1. hydrogenated amorphous silicon carbide (a-SiC:H, 42 at.% H, Si40C44H60 cell), reaction Si-C + H2S → Si-SH + H-C of one molecule with one Si-C bond, at one typical 1.9 Å bond of the attacked SiC4 unit, leaving-group C attached to 2 H and 2 Si, its other bonds at 106°, 108° and 109° to this one: PBE0-D3(BJ) on r2SCAN+rVV10 geometries (remark: the glass is a bond-switching model) calculated gap of the cell at Γ (before the molecule comes) 4.47 eV, calculated gap of the cell at Γ (with the molecule beside it, before it reacts) 4.45 eV, calculated gap of the cell at Γ (in the product) 4.47 eV
2. amorphous In-Zn-O with In:Zn = 1:3, O atom (bonded to 4 Zn at 1.93 to 2.07 Å) (the lower in coupling of 2 such), quenched sample no. 5, free of defects: LAK on r2SCAN geometries (remark: such values missed their lab check; a learned potential made the glass) quadrupole coupling C_Q of ¹⁷O -1.64 MHz
3. amorphous Ga-Zn oxide (Ga:Zn = 1:1), O atom (bonded to 2 Ga and 1 Zn at 1.84 to 1.99 Å) (the lower in coupling of 2 such), defect-free, quenched sample 6: LAK on r2SCAN geometries (remark: such values missed their lab check; a learned potential made the glass) quadrupole coupling C_Q of ¹⁷O 4.71 MHz
4. Zr2Al2O7 glass, reaction Al-O + H2 → Al-H + H-O of one molecule with one Al-O bond, one typical scissile bond of 2.08 Å, first coordination shell of the attacked Al: 5 O, of the leaving O: 2 Al, 2 Zr at 91°, 94° and 109° from the bond: r2SCAN+rVV10 (remark: barely checked against measurements; a learned potential made the glass; other bonds change too; probably about 0.2 eV too low, to judge by coupled cluster on molecules; the search is unsure in glasses with a metal; a higher saddle may lie on the way) transition-state energy (relative to the free gas and the empty glass) 1.98 eV, activation barrier (from the molecule's lowest state beside the bond) 0.99 eV
5. amorphous In-Ga oxide (In:Ga = 1:1), O atom (of a hydroxyl; neighbours Ga at 2.03 Å (which has 5 O), Ga at 2.10 Å (5 O), In at 2.31 Å (6 O); H at 0.971 Å; 0.97 Å from the defect) at interstitial H (charge +1; as a hydroxyl; nearest metals Ga at 2.5 Å, In at 2.6 Å, Ga at 2.6 Å, Ga at 2.7 Å and In at 2.8 Å): r2SCAN with a full core hole (remark: such values missed their lab check; a learned potential made the glass; includes a lasting rearrangement of the glass) shift of the onset of the O K-edge absorption (relative to the same atom without the defect) 1.16 eV, shift of the centroid of the O K-edge absorption (relative to the same atom without the defect) 0.92 eV
6. GB diffusion of Ru in the Σ5 (310)[001] symmetric tilt GB of fcc Rh: r²SCAN (remark: this method missed its lab check) activation energy including any defect formation (along [001]) 1.49 eV
7. HfF4(100) with one added HfF4 unit, reaction Hf(NMe2)* + F* + HNMe2(g) → Hf(NMe2)2* + HF(g) at the added Hf atom (originally bonded to 6 F), 1.52 nm² cell: rev-vdW-DF2//r2SCAN+rVV10 (remark: not checked against measurements) reaction energy of the ligand's uptake 1.08 eV
8. Ni(acac)2/purge/SiH2I2/purge thermal ALD cycle for NiSi on NiSi(111) (Ni/Si termination), doses: 10 Pa for 2 s then 100 Pa for 10 s, with 5 s purges, acac: acetylacetonate: a mean-field microkinetic model on r2SCAN+rVV10//rev-vdW-DF2 (worse than guessing on published processes) (remark: this model missed its lab check; growth from the precursor alone may be false; the model has no sink for the precursor's carbon, so any that stays limits growth; some by-products' volatility is assumed; saturation is unsure, as dense layers rebuild the surface; no growth of NiSi, with solid SiO2 favoured; that may be false, as this functional puts deposition too far uphill) net Ni growth per cycle (100 °C) 0.00 atoms/nm², net Si growth per cycle (100 °C) 0.00 atoms/nm², net Si growth per cycle (200 °C) 0.019 atoms/nm², net Ni growth per cycle (300 °C) 0.00 atoms/nm², net Si growth per cycle (300 °C) 0.00 atoms/nm²